Sn5PbSe2S4 [C2, no. 5] / PBE0-1/3 (remark: doubtful: it includes the strain energy of another functional's geometry) / E_mix (ref. PbSn5Se6 and PbSn5S6, both C2/m) 4.099 meV atom⁻¹